Simulation summary

We ran PBE+D3 on a 2D sheet of Ga2 S1 Te1 (remark: doubtful) and found that its ionisation energy is 4.83 eV.

We ran PBE+D3 on a neutral Ca monovacancy (VCa) in Ca1 Sb2 (Cmcm) (30-atom supercell) and found that its electronic density of states near the Fermi level (within about 0.4 eV) is 0.368 states/eV per atom.

When a neutral S monovacancy (VS) (site 1 of 3) in Mo2 S3 Se1 (Pmn21) (24-atom host supercell, chemical potentials taken from the elemental phases) is calculated with rVV10 (remark: doubtful: it includes the strain energy of another functional's geometry), the E_f is 2.92 eV.

We ran PET-MAD-S 1.6 (machine-learned potential) on the (0 0 1) N5 Sc4 Y1 surface (I4/m) (film thickness 9.2 Å) and found that its surface energy γ is 1.27 J/m².